Computed values

Within Stillinger-Weber (force field), monoclinic Cd6S2Se3Te in Cm, monoclinic (biaxial ε_∥ = -0.8%, (001) plane) is found to have an E(ε) − E(0) of 1.168 meV atom⁻¹ and a direction-averaged in-plane stress σ_ip (positive for tension) of -0.828 GPa.
Within PBEsol, monoclinic ordered Si0.5Sn0.5 in Cm, monoclinic (biaxial ε_∥ = -1%, (001) plane) is found to have an E(ε) − E(0) of 2.183 meV atom⁻¹ and a direction-averaged in-plane stress σ_ip (positive for tension) of -1.211 GPa.
PoSe2 in R-3m (+3% uniaxial strain along [1-100]) was studied in LDA, where its E(ε) − E(0) equals 3.823 meV atom⁻¹ and its uniaxial stress σ (positive in tension) equals 1.503 GPa.
tetragonal InCu2Y2 in P4/mbm, tetragonal (under uniaxial strain of +2.4% in the [110] direction, other dimensions fixed) was studied in PET-MAD-S 1.6 (machine-learned potential), where its E(ε) − E(0) equals 3.891 meV atom⁻¹ and its uniaxial stress σ (positive in tension) equals 2.426 GPa.
MAX-phase GaTa2C (biaxial ε_∥ = +1%, (0001) plane) was studied in PET-MAD-S 1.6 (machine-learned potential), where its E(ε) − E(0) equals 2.183 meV atom⁻¹ and its direction-averaged in-plane stress σ_ip (positive for tension) equals 2.380 GPa.
monoclinic Ti3PbO7 in P21/m, monoclinic (-3% strain applied along the [100] axis) was studied in PBEsol, where its E(ε) − E(0) equals 6.439 meV atom⁻¹ and its uniaxial stress σ (positive in tension) equals -5.654 GPa.
Within PBEsol, chalcopyrite SnZnAs2 (biaxial ε_∥ = -0.75%, (001) plane) is found to have an E(ε) − E(0) of 0.859 meV atom⁻¹ and a direction-averaged in-plane stress σ_ip (positive for tension) of -0.682 GPa.
PbFCl-type BiOBr (under biaxial strain of -4.5% in the (001) plane, other dimensions fixed) was studied in PET-OMAD-S+D3(BJ) (machine-learned potential) (remark: doubtful: it relaxed to a cell whose proportions differ from the given one's by over 8%), where its E(ε) − E(0) equals 56.09 meV atom⁻¹ and its direction-averaged in-plane stress σ_ip (positive for tension) equals -11.46 GPa.
cubic Pt in Fm-3m, cubic (-2.4% strain applied along the [001] axis) was studied in EAM (force field), where its E(ε) − E(0) equals 1.073 meV atom⁻¹ and its uniaxial stress σ (positive in tension) equals -0.876 GPa.
monoclinic Ta2O5 in C2/m, monoclinic (under uniaxial strain of +2.4% in the [100] direction, other dimensions fixed) was studied in PBEsol, where its E(ε) − E(0) equals 5.222 meV atom⁻¹ and its uniaxial stress σ (positive in tension) equals 4.167 GPa.
Within vdW-DF-cx, stannite ZnCu2GeTe4 (biaxial ε_∥ = +1%, (110) plane) is found to have an E(ε) − E(0) of 1.590 meV atom⁻¹ and a direction-averaged in-plane stress σ_ip (positive for tension) of 0.917 GPa.
Within SevenNet-0 (machine-learned potential), orthorhombic Mn2La2O5 in Pbam, orthorhombic ([001], [010] shear strain component = +4.5%) is found to have an E(ε) − E(0) of 3.140 meV atom⁻¹ and a shear component of the stress tensor of 1.475 GPa.
monoclinic Ga2Ni4La3 in C2/m, monoclinic (under biaxial strain of +1.6% in the (100) plane, other dimensions fixed) was studied in PBEsol, where its E(ε) − E(0) equals 5.527 meV atom⁻¹ and its direction-averaged in-plane stress σ_ip (positive for tension) equals 3.045 GPa.
orthorhombic Cu2Ti in Cmcm, orthorhombic (-0.75% strain applied along the [001] axis) was studied in HSE06, where its E(ε) − E(0) equals 0.555 meV atom⁻¹ and its uniaxial stress σ (positive in tension) equals -1.716 GPa.
orthorhombic ordered Sn3Te0.5Se0.5 in Pmm2, orthorhombic (biaxial ε_∥ = -1.6%, (010) plane) was studied in PET-OMAD-S (machine-learned potential), where its E(ε) − E(0) equals 6.671 meV atom⁻¹ and its direction-averaged in-plane stress σ_ip (positive for tension) equals -2.538 GPa.
Within rVV10, triclinic C18H18Cl2N2O2 in P-1, triclinic (under biaxial strain of -3% in the (010) plane, other dimensions fixed) is found to have an E(ε) − E(0) of 1.882 meV atom⁻¹ and a direction-averaged in-plane stress σ_ip (positive for tension) of -1.169 GPa.
monoclinic Pt3S3TeSe2 in Cm, monoclinic (biaxial ε_∥ = +0.8%, (001) plane) was studied in PET-OMat-S (machine-learned potential) (remark: doubtful: it relaxed to a cell whose proportions differ from the given one's by over 8%), where its E(ε) − E(0) equals 0.604 meV atom⁻¹ and its direction-averaged in-plane stress σ_ip (positive for tension) equals 0.559 GPa.
Within WC, a sheet of SnSe (+3% biaxial strain in its plane) is found to have an E(ε) − E(0) of 14.69 meV atom⁻¹ and an average in-plane stress σ_2D (+ tensile, − compressive) of 1.602 N/m.
Within rev-vdW-DF2, PdO2F2 in P-1 (+1.6% biaxial strain in the (100) plane) is found to have an E(ε) − E(0) of 1.549 meV atom⁻¹ and a direction-averaged in-plane stress σ_ip (positive for tension) of 1.504 GPa.
Within PET-MAD-S 1.6+D3(BJ) (machine-learned potential), Li3PSe4 in Pmn21 (-1.6% biaxial strain in the (010) plane) is found to have an E(ε) − E(0) of 1.532 meV atom⁻¹ and a direction-averaged in-plane stress σ_ip (positive for tension) of -0.687 GPa.
Within PBEsol, Pb3STeSe in C2/m (-1.2% biaxial strain in the (100) plane) is found to have an E(ε) − E(0) of 1.764 meV atom⁻¹ and a direction-averaged in-plane stress σ_ip (positive for tension) of -0.818 GPa.
Within PET-OMat-S (machine-learned potential), monoclinic ordered Cd0.25Hg0.25Zn0.5Te in Pm, monoclinic (biaxial ε_∥ = -1.2%, (001) plane) is found to have an E(ε) − E(0) of 1.984 meV atom⁻¹ and a direction-averaged in-plane stress σ_ip (positive for tension) of -0.807 GPa.
Within BLYP+D3(BJ), monoclinic PNO2F6 in C2/m, monoclinic (biaxial ε_∥ = -2%, (001) plane) is found to have an E(ε) − E(0) of 1.724 meV atom⁻¹ and a direction-averaged in-plane stress σ_ip (positive for tension) of -1.322 GPa.
Within PET-OMat-S (machine-learned potential), rhombohedral Co4Ir3 in R3m, rhombohedral (+2% strain applied along the [1-100] axis) is found to have an E(ε) − E(0) of 5.885 meV atom⁻¹ and a uniaxial stress σ (positive in tension) of 7.218 GPa.
scheelite-type MoCaO4 ([110], [001] shear strain component = +6.75%) was studied in PET-OMat-S (machine-learned potential), where its E(ε) − E(0) equals 5.599 meV atom⁻¹ and its shear component of the stress tensor equals 2.005 GPa.
Within PET-MAD-S 1.6 (machine-learned potential), orthorhombic IrMo3Ta4 in Pmmm, orthorhombic (biaxial ε_∥ = +2.4%, (001) plane) is found to have an E(ε) − E(0) of 18.36 meV atom⁻¹ and a direction-averaged in-plane stress σ_ip (positive for tension) of 7.065 GPa.
Within r2SCAN, monoclinic NbInO4 in P2/c, monoclinic (-0.8% strain applied along the [100] axis) is found to have an E(ε) − E(0) of 0.388 meV atom⁻¹ and a uniaxial stress σ (positive in tension) of -1.163 GPa.
orthorhombic NiCoFe2B4 in Amm2, orthorhombic (biaxial ε_∥ = -0.5%, (010) plane) was studied in PET-OMat-S (machine-learned potential), where its E(ε) − E(0) equals 0.603 meV atom⁻¹ and its direction-averaged in-plane stress σ_ip (positive for tension) equals -2.438 GPa.
orthorhombic-I ZrO2 in Pbca, orthorhombic ([010], [001] shear strain component = +1.5%) was studied in MACE-MPA-0 (machine-learned potential), where its E(ε) − E(0) equals 0.821 meV atom⁻¹ and its shear component of the stress tensor equals 1.495 GPa.
Within r2SCAN, orthorhombic Al2CoSO8 in Cmmm, orthorhombic (under biaxial strain of +1.6% in the (001) plane, other dimensions fixed) (remark: doubtful: two programs disagree under PBEsol) is found to have an E(ε) − E(0) of 5.983 meV atom⁻¹.
Within MACE-MPA-0 (machine-learned potential), tetragonal Ni3Pt2Mo3Mn2 in P4/mmm, tetragonal (under biaxial strain of +2% in the (110) plane, other dimensions fixed) is found to have an E(ε) − E(0) of 14.28 meV atom⁻¹ and a direction-averaged in-plane stress σ_ip (positive for tension) of 7.913 GPa.
Within r2SCAN, Pt4CuZn3 in I4/mmm (+3% biaxial strain in the (110) plane, other dimensions held) (remark: doubtful) is found to have an E(ε) − E(0) of 32.40 meV atom⁻¹.